{"compound": "CF₄ phase II", "system": "(101̄) surface plane", "method": "r2SCAN+rVV10", "γ_surf [J m-2]": 0.09}
{"compound": "RhTi3S6", "space_group": "R-3", "system": "(2-1-13) surface", "method": "r2SCAN", "γ_surf [J m-2]": 0.58}
{"compound": "Ag2MoO4", "space_group": "Fd-3m", "system": "(311) surface", "method": "r2SCAN", "γ_surf [J m-2]": 0.50}
{"compound": "Ca₃YTi₄O₁₂", "space_group": "Pm, no. 6", "system": "(001) surface plane", "method": "r2SCAN+rVV10", "γ_surf [J m-2]": 1.51}
{"compound": "Zr₃VFe₈", "space_group": "R3m, no. 160", "system": "(101̄4) surface plane", "method": "r2SCAN", "γ_surf [J m-2]": 2.48}
{"compound": "La₂NiZn", "space_group": "P2₁/m, no. 11", "system": "(100) surface plane, NSP calculation", "method": "r2SCAN+rVV10", "γ_surf [J m-2]": 0.78}
{"compound": "NbCrSi", "space_group": "P6̄2m, no. 189", "system": "(101̄1) surface plane", "method": "r2SCAN", "γ_surf [J m-2]": 2.45}
{"compound": "CaNi₂Ge₂", "space_group": "I4/mmm, no. 139", "system": "(103) surface plane, NSP calculation", "method": "r2SCAN+rVV10", "γ_surf [J m-2]": 1.26}
{"compound": "Mg₂SnGeN₄", "space_group": "Pmn2₁, no. 31", "system": "(120) surface plane", "method": "r2SCAN", "γ_surf [J m-2]": 1.69}
{"compound": "Lu₂Mo₄O₁₅", "space_group": "P2₁/c, no. 14", "system": "(011) surface plane", "method": "r2SCAN", "γ_surf [J m-2]": 0.54}
{"compound": "Ru₂GeP", "space_group": "P2₁/m, no. 11", "system": "(101̄) surface plane", "method": "r2SCAN", "γ_surf [J m-2]": 1.75}
{"compound": "Mn₃Co₄Ge", "space_group": "I4/mmm, no. 139", "system": "(105) surface plane", "method": "r2SCAN", "γ_surf [J m-2]": 2.33}
{"compound": "DyMnFe", "space_group": "Imma, no. 74", "system": "(013) surface plane", "method": "r2SCAN", "γ_surf [J m-2]": 1.43}
{"compound": "GeAs3S6", "space_group": "R3", "system": "(01-12) surface", "method": "r2SCAN+rVV10", "γ_surf [J m-2]": 0.22}
{"compound": "K₂TiTeS₂", "space_group": "Cmcm, no. 63", "system": "(111) surface plane", "method": "r2SCAN+rVV10", "γ_surf [J m-2]": 0.34}
{"compound": "BaAuZn₂Ge", "space_group": "I4mm, no. 107", "system": "(112) surface plane", "method": "r2SCAN", "γ_surf [J m-2]": 0.75}